CPH6F, sheet; DFT (PBEsol); calculated lowest direct bandgap: 4.482 eV
ordered In₁.₅Ga₀.₅O₃ [R32]; rSCAN; calculated lowest direct bandgap: 2.100 eV
SnSSe [P63mc], -1.5% biaxial strain in the (0001) plane; DFT-LDA; calculated lowest direct bandgap: 0.730 eV
Cd₂PbGeO₆ [R3]; PBE+rVV10L (remark: doubtful: the gap is so narrow that the bands may be crossed or inverted); calculated lowest direct bandgap: 0.033 eV
SrMg₂Bi₂ [P-3m1]; WC; calculated lowest direct bandgap: 0.374 eV
B₄AlNP₄ [R3m]; PBEsol0; calculated lowest direct bandgap: 3.485 eV
ordered CsPbCl₁.₅I₀.₅Br [Pmm2]; r2SCAN meta-GGA; calculated lowest direct bandgap: 1.971 eV
Ge5Si [Imm2], -1% uniaxial strain along [100]; DFT (PBEsol); calculated lowest direct bandgap: 0.442 eV